DFT results

crystal	case	functional	remark	result
freestanding ZrO2 membrane with (101) faces and 6 cation layers, derived from the tetragonal P42/nmc polymorph	indices referred to a 3.6 × 3.6 × 5.2 Å cell, clean surfaces, 2 Ga substituting for Zr and 1 O vacancy per 45 Å² surface cell, dopants in the top cation layer	one-shot HSE06 on r2SCAN+rVV10 orbitals and geometries	not checked against measurements	solution energy (taking up β-Ga2O3 and giving off monoclinic ZrO2) 0.253 eV per Ga
(10-10)-cut slab of B4 (wurtzite, P63mc) ZnO with 6 cationic layers and vacuum on both sides	2×1, no adsorbates, 1 Ga_Zn + 1 N_O / 34 Å², dopants in the outermost cation layer	r2SCAN on r2SCAN+rVV10 geometries	not checked against measurements	solution energy (taking up β-Ga2O3 and NH3 and giving off wurtzite ZnO and H2O) 0.773 eV per Ga; change on doping in the vacuum-level step (face near the dopants minus far face) -0.34 eV
anatase TiO2 (101) (bulk I41/amd, free-standing slab, 6 cation layers)	2 Ga_Ti and 1 V_O in a bare 2×1 cell of 39 Å², dopants in the first subsurface cation layer	r2SCAN+rVV10	not checked against measurements	solution energy (taking up β-Ga2O3 and giving off rutile TiO2) 0.971 eV per Ga; change on doping in the vacuum-level step (face near the dopants minus far face) -0.08 eV
(0001)-cut slab of B4 (wurtzite, P63mc) AlN with 7 cationic layers and vacuum on both sides	2×2 cell, 3 OH⁻ on the positive face and 3 H⁺ on the negative face, 1 Ga substituting Al per 33 Å² cell, dopants in the middle layers	r2SCAN on r2SCAN+rVV10 geometries	not checked against measurements	solution energy (taking up wurtzite GaN and giving off wurtzite AlN) 0.030 eV per Ga